Calculated properties

Compound, Case, Method, Remark, Result
"amorphous multicomponent oxide with In, Ga and Zn cations in a mole ratio of 1:3:2", "Ga atom (bonded to 4 O; 2.80 Å from the defect) at an O vacancy holding one H (charge -1; as H on metal; the missing O was bonded to 1 In and 2 Ga; nearest metals Ga at 1.8 Å, Ga at 2.0 Å, Ga at 2.8 Å, In at 3.0 Å and Zn at 3.3 Å)", HSE06 on r²SCAN geometries, "such values missed their lab check; a learned potential made the glass; metals trap two of the electrons, and in HSE06 such forms are almost never as stable as charge +1; includes a lasting rearrangement of the glass", C_Q (e²qQ/h) of ⁷¹Ga -16.3 MHz
reduced-density amorphous InGaZnO4 (ρ = 5.24 g cm⁻³), "Ga atom (bonded to 4 O; 3.88 Å from the defect) at an O vacancy holding one H (charge +1; as H on metal; the missing O was bonded to 2 In and 1 Zn; nearest metals In at 2.0 Å, In at 2.1 Å, Zn at 2.2 Å, Zn at 3.1 Å and Ga at 3.2 Å)", HSE06 on r²SCAN geometries, "such values missed their lab check; a learned potential made the glass; the sign means little, as η is near 1", C_Q (e²qQ/h) of ⁷¹Ga 20.5 MHz
Ga2O3 in the amorphous phase, "Ga atom (neighbours O at 1.83, 1.88 and 1.88 Å; H at 1.52 Å; nearest metal Ga at 3.03 Å; 1.52 Å from the defect) at interstitial H (charge -1; as H on metal; nearest metals Ga at 1.5 Å, Ga at 2.9 Å, Ga at 2.9 Å, Ga at 3.0 Å and Ga at 3.0 Å)", HSE06 on r²SCAN geometries, such values missed their lab check; a learned potential made the glass; usually not the lowest form at this charge; includes a lasting rearrangement of the glass, C_Q (e²qQ/h) of ⁷¹Ga -29.6 MHz; EFG asymmetry parameter η 0.10
amorphous Ga-Zn oxide (Ga:Zn = 5:1), "Ga atom (bonded to 4 O; 3.31 Å from the defect) at an O vacancy holding one H (charge -1; as H on metal; the missing O was bonded to 3 Ga; nearest metals Ga at 1.5 Å, Ga at 1.7 Å, Ga at 1.9 Å, Ga at 3.3 Å and Ga at 3.5 Å)", LAK on r²SCAN geometries, "such values missed their lab check; a learned potential made the glass; metals trap two of the electrons, and in HSE06 such forms are almost never as stable as charge +1", C_Q (e²qQ/h) of ⁷¹Ga 23.6 MHz
amorphous Ga-Zn-O with Ga:Zn = 1:2, "Ga atom (bonded to 4 O; 3.46 Å from the defect) at an O vacancy (charge 0; the missing O was bonded to 1 Ga and 2 Zn; nearest metals Zn at 1.4 Å, Ga at 1.5 Å, Zn at 2.2 Å, Ga at 3.2 Å and Ga at 3.5 Å)", HSE06 on r²SCAN geometries, such values missed their lab check; a learned potential made the glass, C_Q (e²qQ/h) of ⁷¹Ga -10.4 MHz
amorphous In-Ga oxide (In:Ga = 1:2), "Ga atom (bonded to 4 O; 3.37 Å from the defect) at an O vacancy (charge +2; the missing O was bonded to 2 In and 1 Ga; nearest metals Ga at 2.1 Å, In at 2.4 Å, In at 2.7 Å, Ga at 3.0 Å and Ga at 3.4 Å)", LAK on r²SCAN geometries, "such values missed their lab check; a learned potential made the glass; the sign means little, as η is near 1", C_Q (e²qQ/h) of ⁷¹Ga -11.7 MHz
"amorphous multicomponent oxide with In, Ga and Zn cations in a mole ratio of 2:1:1", "Ga atom (bonded to 4 O; 3.90 Å from the defect) at an O vacancy (charge +2; the missing O was bonded to 3 In and 1 Zn; nearest metals In at 2.1 Å, In at 2.4 Å, Zn at 2.5 Å, In at 2.8 Å and Zn at 3.1 Å)", LAK on r²SCAN geometries, such values missed their lab check; a learned potential made the glass; includes a lasting rearrangement of the glass, C_Q (e²qQ/h) of ⁷¹Ga 14.9 MHz